{"formula": "low-density a-InGaZnO4 (ρ = 5.24 g/cm³)", "case": "Zn atom (bonded to 4 O; 3.09 Å from the defect) at an O vacancy holding one H (charge +1; as H on metal; the missing O was bonded to 2 Ga and 1 Zn; nearest metals Ga at 1.8 Å, Zn at 2.0 Å, Ga at 2.7 Å, Zn at 3.1 Å and Zn at 3.6 Å)", "xc": "r²SCAN", "remark": "not checked against measurements; a learned potential made the glass; without the cell's charged background, about 0.2 eV higher per unit of positive charge; with the core hole its sign may differ", "initial-state Zn 1s core-level shift (CLS) from the mean Zn binding energy in the defect-free film [eV]": 0.38, "Zn 1s binding energy shift in the initial-state approximation, relative to the same atom without the defect [eV]": 0.21}